Simulation summary

Ag-Cu-Ni-Sn compound AgCu4NiSn2 (R3m, no. 160), 8 GPa; DFT-PBEsol; electronic density of states near the Fermi level (within about 0.2 eV): 0.292 states/eV per atom
In4P2NSb (R3m); WC; electronic density of states near the Fermi level (within about 0.2 eV): 0.127 states/eV per atom